Computed values

We ran GGA-PBEsol on Pb2HfNbO6 (space group P4mm) and found that its ΔHf is -2.34 eV atom⁻¹.